{"formula": "amorphous Ta2O5 film surface with an areal OH density of 4.7/nm²", "case": "reaction MoO2Br2 → MoO2Br* + Br*, 1.27 nm² supercell, gas pressure 10 Pa", "xc": "transition-state theory on r2SCAN+rVV10", "remark": "this method missed its lab check on sticking probabilities; a higher saddle may lie on the way; includes a surface proton's move; one patch of a glass that a learned potential made; other bonds change too; the saddle may be that of another motion; the slab has a lower form; with estimated vibrations", "log10 A (s⁻¹), reaction from the adsorbed state, 250 °C": 13.5, "log10 of the forward rate constant from the adsorbed state (s⁻¹) at 250 °C": 11.5}
{"formula": "SiOCH, modeled as methylated amorphous SiO2 with 2.8 Si-CH3 and 1.4 OH per nm²", "case": "reaction O-H* + HfCp(NMe2)3 → O-Hf(NMe2)3* + CpH (HfCp(NMe2)3 = (cyclopentadienyl)tris(dimethylamido)hafnium), 1.45 nm² supercell, gas pressure 10 Pa", "xc": "transition-state theory on r2SCAN+rVV10", "remark": "this method missed its lab check on sticking probabilities; one patch of a glass that a learned potential made; the slab may have a lower form; with estimated vibrations", "log10 A (s⁻¹), reaction from the adsorbed state, 250 °C": 12.5, "log10 of the forward rate constant from the adsorbed state (s⁻¹) at 250 °C": 2.2}
{"formula": "bare (0001) face of ruthenium", "case": "reaction Hf(NMe2)4 → Hf(NMe2)3* + NMe2* (Hf(NMe2)4 = tetrakis(dimethylamido)hafnium) at a full inhibitor layer of methoxytrimethylsilane (bound by SiMe3(OMe) → SiC4H11O* + ½ H2; 2.5 per nm²), less one molecule per cell,, 1.57 nm² supercell, gas pressure 10 Pa", "xc": "transition-state theory on r2SCAN+rVV10", "remark": "not checked against measurements; from a constrained structure, not a true saddle; with estimated vibrations", "log10 A (s⁻¹), reaction from the adsorbed state, 250 °C": 13.1, "log10 of the forward rate constant from the adsorbed state (s⁻¹) at 250 °C": 9.4}
{"formula": "amorphous Si3N4 with 4.3×10¹⁴ cm⁻² NH2 and 4.3×10¹⁴ cm⁻² NH", "case": "reaction N-H* + Ru(EtCp)(dmpd) → N-Ru(dmpd)* + EtCpH (Ru(EtCp)(dmpd) = (2,4-dimethylpentadienyl)(ethylcyclopentadienyl)ruthenium), 1.16 nm² supercell, gas pressure 10 Pa", "xc": "transition-state theory on r2SCAN+rVV10", "remark": "this method missed its lab check on sticking probabilities; crowded by its periodic images; its edge-sharing tetrahedra may be unusually reactive; one patch of a glass that a learned potential made; the slab has a lower form; with estimated vibrations", "log10 A (s⁻¹), reaction from the adsorbed state, 250 °C": 11.6, "log10 of the forward rate constant from the adsorbed state (s⁻¹) at 250 °C": -7.0}
{"formula": "bare (110) face of tungsten", "case": "reaction Mo(NtBu)2(NMe2)2 → Mo(NtBu)(NMe2)2* + NtBu* (Mo(NtBu)2(NMe2)2 = bis(tert-butylimido)bis(dimethylamido)molybdenum) at a full inhibitor layer of butylphosphonic acid (bound by BuPO3H2 → PC4H10O3* + ½ H2; 5.4 per nm²), 1.48 nm² supercell, gas pressure 10 Pa", "xc": "transition-state theory on r2SCAN+rVV10", "remark": "not checked against measurements; a structure isn't fully relaxed; a surface atom is drawn up, over an unknown barrier; from a constrained structure, not a true saddle; its electronic state is in doubt; the inhibitors move aside, over an unknown barrier; the top may be a constrained point on the way into the layer; with estimated vibrations", "log10 A (s⁻¹), reaction from the adsorbed state, 250 °C": 9.3, "log10 of the forward rate constant from the adsorbed state (s⁻¹) at 250 °C": -97.2}
{"formula": "amorphous TiO2 film surface with an areal OH density of 4.1/nm²", "case": "reaction AcOH → OAc* + H* (by O-H scission; AcOH = acetic acid), 1.46 nm² supercell, gas pressure 10 Pa", "xc": "transition-state theory on r2SCAN+rVV10", "remark": "this method missed its lab check on sticking probabilities; one patch of a glass that a learned potential made; with estimated vibrations", "log10 A (s⁻¹), reaction from the adsorbed state, 250 °C": 12.4, "log10 of the forward rate constant from the adsorbed state (s⁻¹) at 250 °C": 11.1}
{"formula": "2×1-reconstructed Si(100) with both atoms of each dimer terminated by one H apiece", "case": "reaction [C4H9O3P]H* + Ru(EtCp)2 → [C4H9O3P]Ru(EtCp)* + EtCpH (Ru(EtCp)2 = bis(ethylcyclopentadienyl)ruthenium) at a full inhibitor layer of butylphosphonic acid (bound by BuPO3H2 + H* → PC4H10O3* + H2; 5.1 per nm²), 1.18 nm² supercell, gas pressure 10 Pa", "xc": "transition-state theory on r2SCAN+rVV10", "remark": "not checked against measurements; from a constrained structure, not a true saddle; with estimated vibrations", "log10 A (s⁻¹), reaction from the adsorbed state, 250 °C": 11.1, "log10 of the forward rate constant from the adsorbed state (s⁻¹) at 250 °C": -53.1}
{"formula": "bare Cu(111)", "case": "reaction tBuCOOH → C5H9O2* + H* (by C-H scission; tBuCOOH = pivalic acid), 0.88 nm² cell, gas at 10 Pa", "xc": "transition-state theory on r2SCAN+rVV10", "remark": "this method missed its lab check on sticking probabilities; with estimated vibrations", "log10 A (s⁻¹), reaction from the adsorbed state, 250 °C": 12.8, "log10 of the forward rate constant from the adsorbed state (s⁻¹) at 250 °C": -0.7}
{"formula": "bare Mo(110)", "case": "reaction Mo(CO)6 → Mo(CO)6* (between the inhibitors) at a full inhibitor layer of 2,2,6,6-tetramethyl-3,5-heptanedione (enol) (bound by Hthd → C11H19O2* + ½ H2; 1.3 per nm²), 1.54 nm² cell, gas at 10 Pa", "xc": "transition-state theory on r2SCAN+rVV10", "remark": "not checked against measurements; from a constrained structure, not a true saddle; the top may be a constrained point on the way into the layer; with estimated vibrations", "log10 A (s⁻¹), reaction from the adsorbed state, 250 °C": 13.5, "log10 of the forward rate constant from the adsorbed state (s⁻¹) at 250 °C": 11.9}
{"formula": "amorphous HfO2 film surface with an areal OH density of 6.7/nm²", "case": "reaction [C2H3O2]* + Hf(NEtMe)4 → NEtMe* + [C2H3O2]Hf(NEtMe)3* (Hf(NEtMe)4 = tetrakis(ethylmethylamido)hafnium) at a full inhibitor layer of acetic acid (bound by AcOH + OH* → C2H3O2* + H2O; 6.7 per nm²), less one molecule per cell,, 1.19 nm² supercell, gas pressure 10 Pa", "xc": "transition-state theory on r2SCAN+rVV10", "remark": "not checked against measurements; an unconfirmed saddle; crowded by its periodic images; one patch of a glass that a learned potential made; with estimated vibrations", "log10 A (s⁻¹), reaction from the adsorbed state, 250 °C": 13.1, "log10 of the forward rate constant from the adsorbed state (s⁻¹) at 250 °C": -5.1}
{"formula": "amorphous Al2O3 with 7.2 OH per nm²", "case": "reaction O-H* + MoO2Cl2 → O-MoO2Cl* + HCl at a full inhibitor layer of isopropanol (bound by iPrOH + OH* → C3H7O* + H2O; 3.6 per nm²), less one molecule per cell,, 1.11 nm² cell, gas at 10 Pa", "xc": "transition-state theory on r2SCAN+rVV10", "remark": "not checked against measurements; one patch of a glass that a learned potential made; the slab has a lower form; with estimated vibrations", "log10 A (s⁻¹), reaction from the adsorbed state, 400 °C": 13.2, "log10 of the forward rate constant from the adsorbed state (s⁻¹) at 400 °C": 4.8}
{"formula": "amorphous WO3 with 4.1 OH per nm² (a model of tungsten's native oxide)", "case": "reaction Ru(C6H6)(chd) → C12H13Ru* + H* (by C-H scission; Ru(C6H6)(chd) = (benzene)(1,3-cyclohexadiene)ruthenium), 1.46 nm² cell, gas at 10 Pa", "xc": "transition-state theory on r2SCAN+rVV10", "remark": "this method missed its lab check on sticking probabilities; a lower path may exist; one patch of a glass that a learned potential made; with estimated vibrations", "log10 A (s⁻¹), reaction from the adsorbed state, 250 °C": 12.7, "log10 of the forward rate constant from the adsorbed state (s⁻¹) at 250 °C": -0.7}
{"formula": "hydroxylated monoclinic ZrO2(-111), with 4.5 bridging OH per nm²", "case": "reaction MoCl5 → MoCl4* + Cl* at a full inhibitor layer of aniline (bound by aniline + OH* → C6H6N* + H2O; 2.3 per nm²), less one molecule per cell,, 1.33 nm² cell, gas at 10 Pa", "xc": "transition-state theory on r2SCAN+rVV10", "remark": "not checked against measurements; with estimated vibrations", "log10 A (s⁻¹), reaction from the adsorbed state, 400 °C": 13.9, "log10 of the forward rate constant from the adsorbed state (s⁻¹) at 400 °C": 9.4}
{"formula": "bare (0001) face of cobalt", "case": "reaction [C2H3O2]* + MoO2Cl2 → Cl* + [C2H3O2]MoO2Cl* at a full inhibitor layer of acetic acid (bound by AcOH → C2H3O2* + ½ H2; 6.8 per nm²), less one molecule per cell,, 1.47 nm² supercell, gas pressure 10 Pa", "xc": "transition-state theory on r2SCAN+rVV10", "remark": "not checked against measurements; a lower path may exist; from a constrained structure, not a true saddle; the top may be a constrained point on the way into the layer; with estimated vibrations", "log10 A (s⁻¹), reaction from the adsorbed state, 400 °C": 13.0, "log10 of the forward rate constant from the adsorbed state (s⁻¹) at 400 °C": 5.2}
{"formula": "TiN(100) (clean surface)", "case": "reaction [C5H4N]* + Ru(dmbd)(CO)3 → [C5H4N]Ru(dmbd)(CO)2* + CO (Ru(dmbd)(CO)3 = tricarbonyl(2,3-dimethylbutadiene)ruthenium) at a full inhibitor layer of pyridine (bound by pyridine → C5H4N* + ½ H2; 4.5 per nm²), less one molecule per cell,, 1.78 nm² supercell, gas pressure 10 Pa", "xc": "transition-state theory on r2SCAN+rVV10", "remark": "not checked against measurements; from a constrained structure, not a true saddle; its electronic state is in doubt; with estimated vibrations", "log10 A (s⁻¹), reaction from the adsorbed state, 250 °C": 11.8, "log10 of the forward rate constant from the adsorbed state (s⁻¹) at 250 °C": -26.7}
{"formula": "Cu2O(100) with 5.6 bridging OH per nm² (a model of copper's native oxide)", "case": "reaction CoCp2 → Co(C5H5)* + C5H5* (CoCp2 = bis(cyclopentadienyl)cobalt), 1.43 nm² cell, gas at 10 Pa", "xc": "transition-state theory on r2SCAN+rVV10", "remark": "this method missed its lab check on sticking probabilities; a higher saddle may lie on the way; a lower path may exist; a spin crossing wasn't calculated; its electronic state is in doubt; with estimated vibrations", "log10 A (s⁻¹), reaction from the adsorbed state, 250 °C": 11.9, "log10 of the forward rate constant from the adsorbed state (s⁻¹) at 250 °C": -5.6}